Relaxed structures from a DFT study of Y on Al's site next to Zn on Al's site in AlN (P63mc)

They can include metastable forms, forms that only their symmetry keeps from distorting, and reference structures, such as a clean host or a free molecule. Many lattices were held, and may come from another functional. Learned potentials proposed many of the starting structures, and made any amorphous part.

A supercell with the defect (78 Al, 80 N, 1 Y and 1 Zn atoms, net moment 1 μB), relaxed in HSE06:
160
Lattice="-12.4285 0 0 6.2142 -5.3817 9.9579 -1.5536 13.4542 0" pbc="T T T"
Al -7.744 4.498 0.009
Al -4.66 4.48 0.007
Al -1.571 4.505 0.003
Al -9.294 7.131 0.007
Al -6.203 7.172 0.008
Al -3.128 7.154 0.011
Al -10.81 9.717 0.022
Al -7.747 9.852 0.001
Al -4.666 9.861 0
Al -9.171 12.575 0.028
Al -6.191 12.563 0.009
N -7.758 -0.894 1.91
N -4.656 -0.893 1.906
N -1.55 -0.898 1.898
N -9.32 1.8 1.898
N -6.213 1.79 1.897
N -3.104 1.792 1.896
N 0.002 1.8 1.897
N -10.876 4.485 1.895
N -7.762 4.487 1.909
N -4.66 4.485 1.91
N -1.556 4.487 1.9
N -9.314 7.165 1.908
N -6.21 7.174 1.912
N -3.115 7.169 1.913
N -0.002 7.176 1.897
N -10.871 9.854 1.906
N -7.763 9.865 1.906
N -4.662 9.868 1.904
N -1.556 9.863 1.896
N -10.862 -0.902 2.037
Al -10.874 0.91 2.52
Al -7.769 0.907 2.495
Al -4.657 0.901 2.493
Al -1.548 0.898 2.486
Al -9.323 3.595 2.49
Al -6.212 3.584 2.489
Al -3.103 3.586 2.489
Al -0.001 3.593 2.492
Al -10.878 6.276 2.485
Al -7.758 6.277 2.507
Al -4.665 6.276 2.518
Al -1.555 6.277 2.49
Al -9.31 8.96 2.495
Al -6.209 8.966 2.502
Al -3.11 8.968 2.489
Al -0.008 8.966 2.495
Al -10.856 11.649 2.537
Al -7.753 11.659 2.5
Al -4.657 11.663 2.493
Al -1.56 11.654 2.52
N -9.305 -1.803 4.419
N -6.212 -1.782 4.389
N -3.106 -1.784 4.387
N -0.009 -1.801 4.411
N -7.771 0.9 4.391
N -4.66 0.901 4.392
N -1.547 0.896 4.385
N 1.553 0.912 4.411
N -9.326 3.589 4.385
N -6.218 3.577 4.379
N -3.098 3.581 4.381
N 0 3.59 4.39
N -7.767 6.28 4.409
N -4.669 6.28 4.429
N -1.548 6.275 4.381
N 1.548 6.275 4.378
N -9.325 8.971 4.384
N -6.215 8.974 4.407
N -3.104 8.976 4.379
N -0.002 8.971 4.393
Al -7.764 -0.89 4.992
Al -4.657 -0.892 4.982
Al -1.552 -0.893 4.986
Al 1.554 -0.896 4.966
Al -9.322 1.799 4.987
Al -6.216 1.791 4.985
Al -3.101 1.789 4.979
Al -0.002 1.799 4.986
Al -7.768 4.472 4.967
Al -4.659 4.459 4.978
Al -1.553 4.485 4.978
Al 1.552 4.486 4.978
Al -9.336 7.177 4.965
Al -6.227 7.185 5.035
Al -3.091 7.185 4.977
Al -0.001 7.174 4.977
Al -7.779 9.879 4.969
Al -4.649 9.876 4.968
Al -1.555 9.864 4.994
Al 1.553 9.86 4.994
N -4.656 4.336 6.848
N -2.987 7.244 6.847
N -3.086 -3.562 6.857
N 0.012 -3.573 6.89
N 3.101 -3.587 6.888
N -6.253 -3.544 6.853
N -7.78 -0.886 6.884
N -4.66 -0.896 6.882
N -1.543 -0.894 6.88
N 1.556 -0.893 6.873
N -6.226 1.771 6.885
N -3.09 1.764 6.875
N 0.003 1.795 6.883
N 3.102 1.79 6.881
N -7.776 4.454 6.857
N -1.549 4.48 6.881
N 1.553 4.483 6.879
N -9.366 7.188 6.85
N 0.014 7.177 6.871
N -6.321 7.243 6.958
Zn -4.616 6.247 7.325
Al -7.853 6.248 7.412
Al -6.233 9.07 7.414
Al -6.227 -1.767 7.469
Al -3.097 -1.775 7.467
Al 0.009 -1.786 7.466
Al 3.102 -1.791 7.465
Al -7.78 0.898 7.474
Al -4.657 0.9 7.466
Al -1.54 0.89 7.472
Al 1.553 0.893 7.467
Al -6.22 3.569 7.461
Al -3.09 3.555 7.462
Al 0.003 3.585 7.471
Al 3.098 3.576 7.47
Al -1.53 6.279 7.461
Al 1.543 6.277 7.467
Al -3.097 8.984 7.463
Al -0.001 8.966 7.468
Al 3.103 8.973 7.46
N -4.664 -4.217 9.284
N 4.445 6.153 9.284
N -1.562 -4.484 9.379
N 1.555 -4.485 9.372
N 4.669 -4.486 9.368
N 0.006 -1.795 9.372
N 3.104 -1.792 9.37
N -6.24 -1.735 9.366
N -3.081 -1.735 9.367
N -4.659 0.908 9.37
N -1.527 0.89 9.372
N 1.548 0.881 9.37
N 4.647 0.909 9.375
N -3.05 3.518 9.366
N 3.074 3.542 9.37
N -6.216 3.594 9.375
N 0.01 3.576 9.372
N -4.308 6.072 9.365
N -1.483 6.262 9.364
N 1.524 6.27 9.366
Y -6.151 7.148 9.771
Al 0.008 -3.58 9.957
Al 3.109 -3.585 9.954
Al -6.238 -3.514 9.953
Al -3.088 -3.507 9.957
Al -4.663 -0.884 9.952
Al -6.222 1.786 9.957
Al 4.608 4.43 9.955
Al 3.053 7.164 9.955
